Sr2HfTe4 (Pbam), (010) surface, 6.6 Å film by GLLB-SC => computed bandgap energy 1.4 eV
rhombohedral B4PAsSb2 (R3m, No. 160), (11-20) facet, 8.7 Å film by HISS => computed bandgap energy 1.2 eV
trigonal Zr2S (P-3m1, No. 164), (11-20) facet, 10.6 Å film by HSE06 => computed bandgap energy 0.0 eV
orthorhombic IrNiGe2 (Pmc21, No. 26), (110) facet, 9.1 Å film by HSE06 => computed bandgap energy 0.0 eV
pyrite-type FeTe2 (Pa-3), (001) surface, 6.2 Å film by LDA => computed bandgap energy 0.0 eV [measured: bulk FeTe2 (Pnnm): band gap = 0.92 eV (thermal gap)]
Si4PN3 (C2/m) by PBEsol (remark: doubtful: the gap is so narrow that the bands may be crossed or inverted) => computed bandgap energy 0.0 eV
Y6C2NTe3, (010) thin film, about 11 Å thick ({11-20} on the underlying hexagonal axes), with Se for the outermost Te by HSE06 => computed bandgap energy 0.0 eV
orthorhombic CuPt2NiAl4 (Pmmm, No. 47) by MS-B86bl => computed bandgap energy 0.0 eV